Compound & Space group & Case & Method & Remark & Theoretical total in-gap energy width of surface states [eV] & Theoretical extent of occupied surface states into the band gap [eV] & Theoretical extent of unoccupied surface states into the band gap [eV] \\
\hline
ZnAl$_2$As$_2$Te & Cmc2$_1$ & - & a search for surface states (r2SCAN) & - & 0.11 & 0.00 & 0.11 \\
ordered Hg$_{0.5}$Cd$_{0.5}$Al$_2$Te$_4$ & C2 & face: (2 0 -1) & a search for surface states (r2SCAN+rVV10) & - & 0.02 & 0.02 & 0.00 \\
barium pyroarsenate (Ba$_2$As$_2$O$_7$) & C2/c & - & a search for surface states (r2SCAN) & - & 0.31 & 0.31 & 0.00 \\
ordered In$_{0.5}$Al$_{0.5}$P & Pmn2$_1$ & - & a search for surface states (r2SCAN) & may differ on a face or cut of like energy & 0.30 & 0.00 & 0.30 \\
zinc aluminum telluride (ZnAl$_2$Te$_4$) & I$\bar{4}$2m & - & a search for surface states (r2SCAN) & may differ on a face or cut of like energy & 0.43 & 0.34 & 0.09 \\
SrSiO2(OH)2 & P212121 & face: (1 0 0) & a search for surface states (r2SCAN) & - & 0.89 & 0.70 & 0.19 \\
(H3O)NH4Ge2I6 & R3 & - & a search for surface states (r2SCAN+rVV10) & may differ on a face or cut of like energy & 0.00 & 0.00 & 0.00 \\
CdBe$_3$Te$_4$ & I$\bar{4}$2m & - & a search for surface states (r2SCAN) & may differ on a face or cut of like energy & 0.22 & 0.00 & 0.22 \\
ordered CuGaW$_{1.5}$Mo$_{0.5}$O$_8$ & Pc & - & a search for surface states (r2SCAN) & - & 0.01 & 0.01 & 0.00 \\
Zn2P2O7 & C2/c & face: (1 0 -1), atoms: as cut & a search for surface states (r2SCAN) & - & 3.69 & 2.95 & 0.75 \\
LuAuO$_2$ & R$\bar{3}$m & - & a search for surface states (r2SCAN) & - & 0.03 & 0.03 & 0.00 \\
Ag2ZnBe3Al2Te8 & P1 & face: (1 0 0) & a search for surface states (r2SCAN+rVV10) & may differ on a face or cut of like energy & 0.23 & 0.00 & 0.23 \\
Ga$_2$Ge$_2$O$_7$ & P2$_1$/c & - & a search for surface states (r2SCAN) & - & 0.13 & 0.13 & 0.00 \\
magnesium silicon arsenide (MgSiAs$_2$) & Pna2$_1$ & - & a search for surface states (r2SCAN) & may differ on a face or cut of like energy & 0.36 & 0.00 & 0.36 \\
InGaP2 & Pmc21 & - & a search for surface states (r2SCAN) & may differ on a face or cut of like energy & 0.11 & 0.03 & 0.08 \\
strontium sulfate (SrSO$_4$) & P2$_1$/c & face: (1 1 0) & a search for surface states (r2SCAN) & - & 0.51 & 0.26 & 0.24 \\
CuBe$_2$AlTe$_4$ & I$\bar{4}$ & - & a search for surface states (r2SCAN+rVV10) & - & 0.57 & 0.00 & 0.57 \\
AgMg2AlTe4 & I-42m & face: (1 1 0) & a search for surface states (r2SCAN+rVV10) & - & 0.15 & 0.00 & 0.15 \\
GaSiHS & Pnma & face: (1 0 0) & a search for surface states (r2SCAN) & - & 0.00 & 0.00 & 0.00 \\
Ag2Al6AsP3S4 & Pm & - & a search for surface states (r2SCAN) & - & 0.05 & 0.05 & 0.00 \\
AgZnAlTe$_3$ & C222$_1$ & - & a search for surface states (r2SCAN+rVV10) & may differ on a face or cut of like energy & 0.00 & 0.00 & 0.00 \\
ordered ZnBe$_2$Se$_{0.5}$S$_{2.5}$ & Cm & - & a search for surface states (r2SCAN+rVV10) & may differ on a face or cut of like energy & 0.24 & 0.00 & 0.24 \\
Mg7Zn3O10 & Pmmm & - & a search for surface states (r2SCAN) & may differ on a face or cut of like energy & 0.37 & 0.00 & 0.37 \\
ordered BeSe$_{0.5}$S$_{0.5}$ & Pmn2$_1$ & - & a search for surface states (r2SCAN) & may differ on a face or cut of like energy & 0.21 & 0.00 & 0.21 \\